Crystal	Symmetry	Case	Theory	Remark	Surface formation energy [J m-2]
CsYMnBr6	P312	(11-20) surface, 3.5 Å film	DFT-r2SCAN	-	0.16
(11-20)-oriented Al2CaPd4Y surface	P-6m2, #187	d_slab = 4.3 Å	SevenNet-0 (machine-learned potential)	-	1.06
Pt2Te	P63/mmc	(0001) surface, 17.4 Å film	r2SCAN+SOC	-	2.03
(100)-oriented N2S2Sr5 surface	C2/m, #12	d_slab = 11.3 Å	DFT-HSE06	-	0.41
SnSSe	F-43m	(110) surface, 9.4 Å film	PET-OMat-S+D3(BJ) (machine-learned potential)	-	0.63
CuCrS2 (copper chromium disulfide)	R3m, #160	(11-20)-oriented surface, d_slab = 6.9 Å	SevenNet-l3i5 (machine-learned potential)	-	0.50
(010)-oriented InPt2Sr2 surface	C2/c, #15	d_slab = 5.9 Å	DFT-r2SCAN	-	0.97
(10-10)-oriented GeNi2Zn2 surface	P-3m1, #164	d_slab = 13.6 Å	rev-vdW-DF2	doubtful: it includes the strain energy of another functional's geometry	1.68
Hf8C2N3	C2/m	(110) surface, 11.0 Å film	DFT-HSE06	doubtful: it includes the strain energy of another functional's geometry	2.34
(100)-oriented Al3Pt surface	Pnma, #62	d_slab = 6.8 Å	AM05	doubtful: it includes the strain energy of another functional's geometry	1.52
(110)-oriented CoHf5Ru4 surface	P4/mmm, #123	d_slab = 9.1 Å	DFT-HSE06	doubtful: it includes the strain energy of another functional's geometry	2.43
YScAuAg	F-43m	(110) surface, 4.9 Å film	r2SCAN+D3(BJ)-ATM	-	1.22
(11-20)-oriented AsClSr2 surface	R-3m, #166	d_slab = 8.9 Å	DFT-PBEsol	-	0.69
(010)-oriented Hg2MgTe3 surface	Imm2, #44	d_slab = 13.8 Å	DFT (LDA)	doubtful: it includes the strain energy of another functional's geometry	0.25
CuTa2O6 (copper(II) tantalate)	P-1, #2	(001)-oriented surface, d_slab = 17.8 Å	MACE-MPA-0 (machine-learned potential)	not the ground state	1.20
(001)-oriented Ge2MgO6Sn surface	C2/c, #15	d_slab = 8.0 Å	DFT-PBEsol	-	0.83